First-principles data

[PBE] InBBi2 in R3m, on the lattice of InBSb2 (remark: doubtful): Fermi-surface average of v_F = 5.118 10⁵ m/s
[WC+SOC] L12 PdCu3 in Pm-3m, +1% biaxial strain in the (001) plane (remark: doubtful): Fermi-surface average of v_F = 6.855 10⁵ m/s
[TPSS] InGaNAs in P3m1 (remark: doubtful): Fermi-surface average of v_F = 4.788 10⁵ m/s
[r2SCAN] IrCu in Pm-3m: Fermi-surface average of v_F = 4.829 10⁵ m/s, spin polarisation near the Fermi level = -18.29 %
[WC+SOC] NaCl-type LaSb: Fermi-surface average of v_F = 4.656 10⁵ m/s
[PBEsol] alpha-Ti in P6_3/mmc (remark: doubtful): Fermi-surface average of v_F = 2.604 10⁵ m/s
[PBEsol] B2 YZn (remark: doubtful): Fermi-surface average of v_F = 2.862 10⁵ m/s
[PBE+D3] PbSnNCl in R3m (remark: doubtful): Fermi-surface average of v_F = 4.774 10⁵ m/s
[revTPSS] Fe2PBr in R-3m, at 6 GPa: Fermi-surface average of v_F = 1.967 10⁵ m/s, highest spin moment of any atom = 0.990 μB
[PBE] InGaNSb in P3m1, +3% biaxial strain in the (0001) plane, other dimensions held (remark: doubtful): Fermi-surface average of v_F = 4.003 10⁵ m/s
[TPSS] hexagonal close-packed La (remark: doubtful): Fermi-surface average of v_F = 3.207 10⁵ m/s
[RPBE] Li3Ge in Fm-3m: Fermi-surface average of v_F = 7.417 10⁵ m/s